crystal & symmetry & system & theory & result \\
\hline
V$_2$AlC & No. 194 & bismuth substitutional on vanadium (Bi$_{V}$) & DFT (r2SCAN) & local magnetic moment on Bi 0 μ_B; relaxation volume 15.1 Å3; nearest Bi–Al separation 2.64 Å; nearest Bi–C separation 2.65 Å; nearest Bi–V separation 2.98 Å \\
Al & No. 225 & vacancy-mediated migration of bismuth, on Al's site, paired with a vacancy of Al & DFT (r2SCAN) & magnetic moment of Bi at the transition state 0 μ_B; V$_{rel}$ (saddle point) 17.5 Å3; closest Bi-Al contact in the saddle-point configuration 2.87 Å \\